Computed values

amorphous HfO₂ with 6.7×10¹⁴ OH/cm², reaction ZnEt2 → ZnEt* + Et* (ZnEt2 = diethylzinc), cell footprint 1.19 nm²; r2SCAN+rVV10 (remark: not checked against measurements; one patch of a glass that a learned potential made); ΔE, separated reactants → adsorbed products, annealed surface -0.72 eV
amorphous Si₃N₄ with surface densities of 4.3 NH₂ and 4.3 NH per nm², reaction C2H5S2* + H* → ethanedithiol at a full inhibitor layer of 1,2-ethanedithiol (bound by ethanedithiol + NH2* → C2H5S2* + NH3; 3.4 per nm²), cell footprint 1.16 nm²; optB88-vdW//r2SCAN+rVV10 (remark: r2SCAN+rVV10 missed its lab check on layers' densities and losses; its edge-sharing tetrahedra may be unusually reactive; one patch of a glass that a learned potential made; the adsorbed product is no minimum; the reference surface relaxed to a lower form; the slab has a lower form); ΔE_rxn to the adsorbed products 2.74 eV; ΔE_des (gaseous product) 0.69 eV
amorphous SiO₂ with 4.1×10¹⁴ OH/cm², reaction O-H* + HfCl4 → O-HfCl3* + HCl at a full inhibitor layer of octylphosphonic acid (bound by OctPO3H2 + OH* → PC8H18O3* + H2O; 4.1 per nm²), less one molecule per cell,, cell footprint 1.45 nm²; ωB97M-V//r2SCAN+rVV10 (remark: not checked against measurements; one patch of a glass that a learned potential made; the reference layer relaxed to a lower form; the slab has a lower form); E(adsorbed products) − E(separated reactants) -1.42 eV; overall reaction energy, separated reactants to separated products -1.33 eV
bare Co(0001), reaction RuCpEt(CO)2 → Ru(C5H5)Et(CO)* + CO* (RuCpEt(CO)2 = dicarbonyl(cyclopentadienyl)(ethyl)ruthenium), 0.84 nm² cell; RPBE//r2SCAN+rVV10 (remark: not checked against measurements); ΔE, separated reactants → adsorbed products, annealed surface -0.20 eV
bare Cu(111) slab, reaction HfCl4 → HfCl3* + Cl* at a full inhibitor layer of pinacolborane (bound by HBpin → BC6H12O2* + ½ H2; 2.7 per nm²), less one molecule per cell,, cell footprint 1.48 nm²; r2SCAN+rVV10 (remark: not checked against measurements; the inhibitors move aside, over an unknown barrier); E(adsorbed products) − E(separated reactants) -1.99 eV
Mo(110), with half a layer of O in threefold hollows (2×1), reaction [C4H9S]* + MoCl5 → Cl* + [C4H9S]MoCl4 at a full inhibitor layer of butanethiol (bound by BuSH → C4H9S* + ½ H2; 5.0 per nm²), 1.82 nm² cell; rev-vdW-DF2//r2SCAN+rVV10 (remark: not checked against measurements); E(adsorbed products) − E(separated reactants) -1.37 eV
Si(100)-(2×1) with one Si–NH₂ and one Si–H per dimer and all Si–NH₂ sites along the same edge of the row, reaction Si-H* + RuO4 → Si-(RuO4·H)*, cell footprint 1.18 nm²; r2SCAN+rVV10 (remark: not checked against measurements); ΔE, separated reactants → adsorbed products, annealed surface -4.33 eV
bare Ru(10-10) slab, reaction HfCl4 → HfCl3* + Cl* at a full inhibitor layer of (dimethylamino)trimethylsilane (bound by SiMe3(NMe2) → SiC5H14N* + ½ H2; 2.2 per nm²), cell footprint 0.92 nm²; r2SCAN+rVV10 (remark: not checked against measurements; r2SCAN+rVV10's magnetism here may be an artefact); E(adsorbed products) − E(separated reactants) -2.20 eV
TiN(111) surface with a full O monolayer at bulk-continuation N sites, one in three O present as O-H, reaction O-H* + Ru(EtCp)2 → O-Ru(EtCp)* + EtCpH (Ru(EtCp)2 = bis(ethylcyclopentadienyl)ruthenium) at a full inhibitor layer of 3-hexyne (bound by hexyne + H* → C6H11*; 3.1 per nm²), less one molecule per cell,, cell footprint 1.62 nm²; r2SCAN+rVV10 (remark: not checked against measurements); E(adsorbed products) − E(separated reactants) 1.49 eV; overall reaction energy, separated reactants to separated products 1.51 eV
W(110) with a (2×1) array of threefold-coordinated O adatoms at a coverage of 0.5 ML, reaction [C4H9S]* + HfCl4 → Cl* + [C4H9S]HfCl3* at a full inhibitor layer of butanethiol (bound by BuSH → C4H9S* + ½ H2; 5.3 per nm²), less one molecule per cell,, cell footprint 1.70 nm²; rev-vdW-DF2//r2SCAN+rVV10 (remark: not checked against measurements; the reference layer relaxed to a lower form); E(adsorbed products) − E(separated reactants) -0.59 eV; overall reaction energy, separated reactants to separated products 1.29 eV
amorphous MoO3 with 4.1 OH per nm² (a model of molybdenum's native oxide), reaction O-[C4H12NSi]* + Hf(NMe2)4 → O-Hf(NMe2)3* + [C4H12NSi]NMe2 (Hf(NMe2)4 = tetrakis(dimethylamido)hafnium) at a full inhibitor layer of bis(dimethylamino)dimethylsilane (bound by SiMe2(NMe2)2 + H* → SiC4H12N* + C2H7N; 2.0 per nm²), 1.46 nm² cell; r2SCAN+rVV10 (remark: not checked against measurements; one patch of a glass that a learned potential made); overall reaction energy, separated reactants to separated products -0.14 eV
H-terminated Ge(100)-(2×1), one H per surface dimer atom, reaction PH2(tBu) → PH(tBu)* + H* (PH2(tBu) = (tert-butyl)phosphine), cell footprint 1.28 nm²; r2SCAN+rVV10 (remark: not checked against measurements); E(adsorbed products) − E(separated reactants) -0.37 eV
non-crystalline RuO₂ skin on Ru(0001) carrying 3.8 OH groups per nm² (native oxide of ruthenium, modelled), reaction O-H* + HfCpCl3 → O-HfCl3* + CpH (HfCpCl3 = trichloro(cyclopentadienyl)hafnium), cell footprint 1.57 nm²; RPBE//r2SCAN+rVV10 (remark: not checked against measurements; its electronic state is in doubt; one patch of a glass that a learned potential made); E(adsorbed products) − E(separated reactants) 0.86 eV; overall reaction energy, separated reactants to separated products 0.54 eV; ΔE_des (gaseous product) -0.32 eV
La₂O₃(0001) (hexagonal, hydroxylated, 10.0 OH/nm²), reaction O-H* + Ru(EtCp)2 → O-Ru(EtCp)* + EtCpH (Ru(EtCp)2 = bis(ethylcyclopentadienyl)ruthenium) at a full inhibitor layer of aniline (bound by aniline + OH* → C6H6N* + H2O; 3.3 per nm²), less one molecule per cell,, cell footprint 1.20 nm²; optB88-vdW//r2SCAN+rVV10 (remark: not checked against measurements; other bonds change too; the slab has a lower form; the surface has many forms, and lower ones may exist); E(adsorbed products) − E(separated reactants) 1.04 eV; overall reaction energy, separated reactants to separated products 1.47 eV
θ-TaN(0001) terminated by a full layer of NH at the next N sites, reaction N-H* + SiMe3(NMe2) → N-SiMe3* + HNMe2 (SiMe3(NMe2) = (dimethylamino)trimethylsilane), cell footprint 0.89 nm²; r2SCAN+rVV10 (remark: not checked against measurements; a structure isn't fully relaxed); E(adsorbed products) − E(separated reactants) -0.79 eV; overall reaction energy, separated reactants to separated products -0.33 eV; ΔE_des (gaseous product) 0.46 eV